According to PBE0, Ag3In2GaTe6 in C2 (remark: doubtful: it includes the strain energy of another functional's geometry) has a ΔE_mix vs. P-4m2 AgGaTe2 and P-4m2 AgInTe2 of -0.878 meV/atom.